Task: estimate the DFT-PBEsol result for the band of the bend of OH bonded to Si (the lower in wavenumber of 2 such; one mode per cell) at the reacting site after the step O-H* + SiMe2(NMe2)2 → O-SiMe2(NMe2)* + HNMe2 on hydroxylated α-cristobalite SiO2(101) (single silanols, 4.9 OH/nm²) (1.6 nm² cell) (remark: such values missed their lab check in r2SCAN+rVV10; the product may have lower forms).
Answer: harmonic wavenumber 1070 cm-1

Q: What does r2SCAN-D4/SMD//B3LYP-D4 give for the aqueous oxidation of the In-As bond of In(OH)2(H2O)-AsH2 (a cluster model of InAs) by Br2 (3 further explicit waters, etchant at 1 mol/L, multistep oxidation) (remark: this method missed its lab check; no saddle was found, so a constrained structure stands in for it; includes the metal's uptake of water; the metal may hold too few waters)?
A: The Gibbs energy of the first transition state relative to the separated reactants (As-Br forms and Br-Br breaks, 25 °C) is 1.9 kJ/mol.

Task: estimate the r2SCAN ΔSCF on r2SCAN+rVV10 geometries result for a C atom (in C4H10Al; bonded to 2 H, C and Al; one of 2 alike) of the adsorbed product of the step O-H* + AlEt3 → O-AlEt2* + C2H6 on (0001) face of hexagonal-phase La2O3 after hydroxylation, with OH at an areal density of 10.0 nm⁻² (coverage 0.83 per nm²) (remark: not checked against measurements; one of several forms of this termination; the surface is metastable, as it has a lower form; the product may have lower forms; a little less sure, as it converged slowly).
Answer: core-level C 1s binding-energy shift (relative to C bonded to 2 H, C and Al in gaseous AlEt3) -1.96 eV and final-state (screening) part of the C 1s shift (relative to C bonded to 2 H, C and Al in gaseous AlEt3) -0.93 eV

Task: estimate the DFT-r2SCAN result for a Ga atom (neighbours O at 1.87, 1.90, 1.93, 2.01 and 2.01 Å; nearest metal Ga at 2.80 Å; 2.31 Å from the defect) at interstitial H (charge +1; as a hydroxyl; nearest metals Ga at 2.3 Å, In at 2.7 Å, Ga at 3.1 Å, In at 3.3 Å and Ga at 3.3 Å) in amorphous In-Ga oxide (In:Ga = 1:2) (remark: not checked against measurements; a learned potential made the glass; without the cell's charged background, about 0.2 eV higher per unit of positive charge; with the core hole its sign may differ).
Answer: initial-state Ga 1s binding-energy shift (relative to its element's mean in the defect-free film) 0.28 eV and initial-state Ga 1s binding-energy shift (relative to the same atom without the defect) 0.34 eV

Q: What does r2SCAN on r2SCAN+rVV10 geometries give for a Si atom (bonded to 2 Cl, and to 2 Si of the surface) of intact adsorbed SiCl2 on clean NiSi(010) (Pnma setting, b the shortest axis) (coverage 0.89 per nm²) (remark: the thin slab distorts; the surface is metastable, as it has a lower form; at best metastable, as a reacted form is lower)?
A: The Bader charge of Si (ground state) is 1.14 e, the Bader charge of Si (with the core hole, counting its charge) is 0.27 e and the adsorbate's gain of Bader electrons with the core hole (which overstates the charge transfer) is 1.40.

Task: estimate the LAK on r2SCAN geometries result for an In atom (bonded to 5 O at 2.08 to 2.16 Å) in a-InGaZnO (In:Ga:Zn = 2:3:1) (defect-free, quenched sample 8) (remark: such values missed their lab check, which had only other elements; a learned potential made the glass).
Answer: quadrupole coupling C_Q of ¹¹⁵In 288 MHz

Q: What does optB88-vdW//rev-vdW-DF2 give for SiH3N(CH3)2(ads) on NbSi2(10-12) (Si-term., 7.8 CH3/nm² preadsorbed) (1.53 nm² cell) (remark: the same calculation in rev-vdW-DF2 missed its lab check on clean surfaces; the surface itself rearranges; an adsorbed state may be short-lived; it may split as it lands; may include a further rebuilding of the surface; it binds differently on the clean surface)?
A: The change in adsorption energy from the clean surface (positive if weaker) is 1.03 eV.

Q: What does DD-r2SCAN give for the Li_i-In_Hf associate in m-HfO2 (in its lowest form at each charge) (remark: not checked against measurements)?
A: The relaxation volume (charge +1, Fermi level at the valence band top) is 6.1 Å³ and the relaxation volume (charge +1, Fermi level at the conduction band bottom) is 7.3 Å³.

Task: estimate the TASK on r2SCAN geometries result for diamond (Fd-3m) with 0.781% of the C atoms replaced by Sn (1.4×10²¹ cm⁻³) (periodic array of neutral dopants, at the undoped r2SCAN lattice, no spin-orbit coupling) (remark: not checked against measurements).
Answer: number of free carriers per dopant in the host's bands 0.00

Q: What does r2SCAN+rVV10 give for the reaction Si-N + H2 → Si-H + H-N of one molecule with one Si-N bond in Si4O5N2 with an amorphous structure (at one 1.84 Å bond picked for a low transition state and for a low product, with the attacked Si bonded to 3 O and 1 N, and the leaving N to 3 Si at angles of 110° and 142° to the bond, with the molecule beside it, before it reacts) (remark: a learned potential made the glass)?
A: The distance from the attacked Si to the leaving N is 1.86 Å, the distance from the attacked Si to the molecule's attacking H is 2.55 Å, the distance from the molecule's attacking H to the transferred H is 0.74 Å and the distance from the leaving N to the transferred H is 2.41 Å.

Q: What does RPBE on r2SCAN geometries give for Mg diffusing by the vacancy mechanism in hexagonal Hf in P6_3/mmc (on Hf's site, paired with a vacancy of Hf) (remark: the same calculation in r2SCAN missed its lab check on differences between solutes)?
A: The activation energy of diffusion with equilibrium vacancies is 3.16 eV and the activation energy of diffusion at a fixed vacancy concentration is 0.91 eV.

Task: estimate the HSE06 on r2SCAN geometries result for ruthenium interstitial in amorphous SnO2 (charge 0, mean over cells' lowest sites) (remark: not checked against measurements; a learned potential made the glass; charge or spin leaves the guest in some cells; an electronic state is unsure).
Answer: solution energy (against a free Ru atom) -4.94 eV

Task: estimate the harmonic transition-state theory on r2SCAN+rVV10//rev-vdW-DF2 result for the reaction MoF6* → MoF5* + F* on Mo(321) precovered with 7.2 CO per nm² (1.11 nm² cell) (remark: the same calculation in rev-vdW-DF2 missed its lab check on clean surfaces' barriers; the layer rearranges into a higher form than its reference, and a lower one may exist; may be too fast, as any rise to the separated fragments isn't counted).
Answer: log10 of the reaction probability per collision from the gas (300 °C, if the layer doesn't block it) 0.0

Task: estimate the r2SCAN+rVV10 result for the reaction Si-O + HBr → Si-Br + H-O of one molecule with one Si-O bond in amorphous Hf2Si2O5N2 (at one 1.61 Å bond picked for a low transition state, with the attacked Si bonded to 3 O and 1 N, and the leaving O to 2 Si at an angle of 176° to the bond) (remark: a learned potential made the glass; the attacked bond doesn't fully break).
Answer: zero-point correction to the transition-state energy (relative to the free gas and the empty glass) 0.00 eV

Task: estimate the r2SCAN on r2SCAN+rVV10 geometries result for a Zr atom (bonded to 4 Cl, and to 2 Ge of the surface) of intact adsorbed ZrCl4 on pristine Si0.5Ge0.5(100) with buckled dimers in a p(2×2) arrangement (coverage 0.82 per nm²) (remark: one random arrangement of the alloy; less sure, as electrons probably drifted into a level that the hole pulls down).
Answer: Bader charge of Zr (with the core hole, counting its charge) 1.91 e and adsorbate's gain of Bader electrons with the core hole (which overstates the charge transfer) 0.81

Q: What does LAK ΔSCF on r2SCAN geometries give for an O atom (bonded to 3 Mo at 2.07 to 2.18 Å; 3.3 Å from the defect's centre; 1.3 Å outside the electrode's outer plane) at Ti on Al's site (2.3 Å into the amorphous Al2O3 from the electrode's outer plane) in a stack of amorphous Al2O3 sandwiched between Mo(110) electrodes with 6.2 additional O atoms/nm² (remark: atoms' shifts narrowly missed their lab check; one small model of the interface; the stack has a lower, rebuilt form; includes a wider rearrangement of the stack; atoms move off their sites; the oxide's binding energies are probably too high)?
A: The core-level O 1s binding energy (from the Fermi level, calibrated to one measured line) is 530.19 eV.

Task: estimate the LAK on r2SCAN geometries result for an O atom (bonded to 2 In and 2 Zn at 2.00 to 2.20 Å) in a-InGaZnO (In:Ga:Zn = 1:1:4) (defect-free, quenched sample 6) (remark: such values missed their lab check; a learned potential made the glass).
Answer: quadrupole coupling C_Q of ¹⁷O 2.25 MHz

Q: What does DFT-r2SCAN give for antimony interstitial in amorphous Ru46W28N26 (relaxed from the largest voids, mean over sites) (remark: a learned potential made the glass)?
A: The Bader charge of Sb (at rest) is 0.26 e, the Bader volume of Sb (at rest) is 19.8 Å³, the magnetic moment of Sb (at rest) is 0 μB and the distance from Sb to its nearest atom (at rest) is 2.57 Å.

Q: What does DFT-PBEsol give for ZnS in P63mc (wurtzite structure, in tension along [10-10], other stresses relaxed)?
A: The true tensile stress (at 1% tensile strain) is 0.93 GPa, the true tensile stress (at 2.5% tensile strain) is 2.35 GPa, the true tensile stress (at 5% tensile strain) is 4.68 GPa, the true tensile stress (at 7.5% tensile strain) is 6.90 GPa, the true tensile stress (at 10% tensile strain) is 9.01 GPa and the true tensile stress (at 12.5% tensile strain) is 10.8 GPa.

Task: estimate the r2SCAN+rVV10 result for wurtzite GaN:Ca (18.8% of cation sites) with compensating N vacancies (6.25% of N sites) (stress-free, one quasi-random Ga39Ca9N45 cell) (remark: not checked against measurements).
Answer: static permittivity perpendicular to c (at fixed strain) 11.19 and static permittivity along c (at fixed strain) 12.45

Task: estimate the rev-vdW-DF2//r2SCAN+rVV10 result for the reaction GaCH3(g) → GaCH3* (adsorption of a growth species) on 2×2 adatom structure of clean Si(111) (1.54 nm² cell) (remark: not checked against measurements; includes a rearrangement of the surface).
Answer: adsorption energy (negative if bound) -1.99 eV

Task: estimate the rev-vdW-DF2 result for Al(CH3CH(CH2)CH3)2I adsorbed on Al/Cu-terminated η2-CuAl(001) (axes b < c < a) (remark: this method missed its lab check).
Answer: adsorption energy (negative if bound) -1.97 eV and formation energy (against Al(s), CH4(g), HI(g) and H2(g)) 2.13 eV

Task: estimate the DD-r2SCAN result for the N_O-C_O associate in corundum (Al2O3) (in its lowest form at each charge) (remark: the spin is unsure; the supercell may bias an open shell's anisotropy; not checked against measurements).
Answer: lowest principal value of the elastic dipole (positive if it expands the crystal) (charge +1, Fermi level at the valence band top) 3.3 eV, middle principal value of the elastic dipole (positive if it expands the crystal) (charge +1, Fermi level at the valence band top) 13.5 eV and highest principal value of the elastic dipole (positive if it expands the crystal) (charge +1, Fermi level at the valence band top) 19.1 eV

Task: estimate the DD-PBE0 on HSE06 geometries result for the point defect Au_Ga in zinc-blende GaAs (charge +1, spin 3/2, about C3v symmetry, nucleus: Ga with 4 As at 2.45 to 2.46 Å, 4.03 Å from the atom with the most spin, mean of 6 alike) (remark: the ground state is unsure).
Answer: net spin on the atom (in its Voronoi cell) 0.017 electrons

Q: What does transition-state theory on rev-vdW-DF2//r2SCAN+rVV10 give for the etch step (*Ge)2(*GeH)Ge(SH) + HF(g) → (*Ge)2GeF(SH) + *GeH2 (HF breaking the Ge-Ge dimer bond) on (2×1)-reconstructed Ge(100) with SH/H-capped dimers (one of each per dimer), every SH on the same side of the row (at a site where one Ge atom starts bonded to S at 2.26, Ge at 2.45, Ge at 2.46, Ge at 2.50 Å, 1.28 nm² cell) (remark: r2SCAN+rVV10 missed its lab check on barriers)?
A: The log10 of the rate of crossing the barrier in s⁻¹ (from the gas at 1 Torr, per free site, 25 °C) is -12.5, the log10 of the rate of crossing the barrier in s⁻¹ (from the gas at 1 Torr, per free site, 250 °C) is -5.8, the log10 of the rate of crossing the barrier in s⁻¹ (from the gas at 1 Torr, per free site, 600 °C) is -2.1, the log10 of the rate constant of crossing the barrier in s⁻¹ (from the adsorbed state, 25 °C) is -9.7, the log10 of the rate constant of crossing the barrier in s⁻¹ (from the adsorbed state, 250 °C) is 0.0 and the log10 of the rate constant of crossing the barrier in s⁻¹ (from the adsorbed state, 600 °C) is 5.1.

Task: estimate the HSE06 on r2SCAN geometries result for a Ga atom (with a share of the trapped electrons; neighbours O at 1.84, 1.90 and 1.91 Å; nearest metal Ga at 2.47 Å; 1.73 Å from the defect) at an O vacancy (charge 0; the missing O was bonded to 3 Ga; nearest metals Ga at 1.4 Å, Ga at 1.7 Å, Ga at 2.1 Å, Ga at 3.1 Å and Ga at 3.6 Å) in amorphous In-Ga-O with In:Ga = 1:5 (remark: such values missed their lab check; a learned potential made the glass; the sign means little, as η is near 1).
Answer: quadrupole coupling C_Q of ⁷¹Ga 21.5 MHz and field-gradient asymmetry η 0.95

Task: estimate the RPBE on rescaled rev-vdW-DF2 geometries result for a subsurface O interstitial at the Rh(211) stepped surface (the most weakly bound atom of an adsorbed layer of 5.6 O atoms/nm² (4 per cell), with the others left on the surface, most stable site up to 2.15 Å deep) (remark: the same calculation in rev-vdW-DF2 missed its lab check on pure metals).
Answer: energy relative to O on the surface 1.97 eV

Q: What does DD-PBE0 on HSE06 geometries give for the V_In-Zr_In associate in bixbyite In2O3 (charge -1, spin 1/2, on the In site with 6 O at a mean 2.18 Å and the In site with 6 O at a mean 2.19 Å, about C1 symmetry, nucleus: In with 6 O at 2.10 to 2.27 Å, 2.22 Å from the atom with the most spin) (remark: this charge is never the stable one; the sign means little, as η is near 1)?
A: The quadrupole coupling eQVzz/h of ¹¹⁵In is 192 MHz.

Q: What does HSE06 on r2SCAN+rVV10 geometries give for strontium- and silicon-codoped wurtzite GaN, with 25% and 25% of cation sites occupied, respectively (stress-free, one quasi-random Ga24Sr12Si12N48 cell, uniform polarization reversal through the layered hexagonal structure) (remark: not checked against measurements)?
A: The switching barrier is 361.0 meV per formula unit.

Q: What does r2SCAN+rVV10 + transition-state theory with a kT/h prefactor give for V_O near the a-Al2O3/1L-MoS2 interface (3.7 Å into the amorphous Al2O3 from interface 1, total charge +1, reaction: H in the O vacancy → the vacancy + H on a nearby anion) (remark: one path at one site in one model; not checked against measurements)?
A: The log10 of the zero-point-corrected forward rate per second (at 125 °C) is -25.1 and the log10 of the zero-point-corrected forward rate per second (at 400 °C) is -9.4.

Task: estimate the RPBE result for an antimony adatom on zirconium (0001) (remark: the same calculation in r2SCAN+rVV10 missed its lab check on barriers; the program warned about an electronic state; the slab's magnetism may be an artefact).
Answer: hopping diffusion barrier in the easiest direction 0.074 eV

Q: What does DFT-HSE06 give for the H_i-Si_Hf associate in tetragonal HfSiO4 in I4_1/amd (charge +2, spin 1/2, about C1 symmetry, nucleus: O with 1 Si at 1.64 Å and 2 Hf at 2.16 to 2.23 Å, 2.5 Å from the atom with the most spin)?
A: The isotropic ¹⁷O hyperfine coupling a is -20.8 MHz, the axial ¹⁷O hyperfine coupling b (A∥ = a + 2b) is -21.0 MHz, the quadrupole coupling eQVzz/h of ¹⁷O is 2.17 MHz, the field-gradient asymmetry η is 0.79, the net spin on the atom (in its Voronoi cell) is 0.120 electrons and the net s spin on the atom (in its PAW sphere) is 0.003 electrons.